First-principles data

[r2SCAN with semicore states] InGaZnO4 with an amorphous structure, Ga atom (bonded to 4 O at 1.85 to 1.94 Å), defect-free, quenched sample 1 (remark: such values missed their lab check; a learned potential made the glass): ⁷¹Ga QCC (C_Q) = 25.1 MHz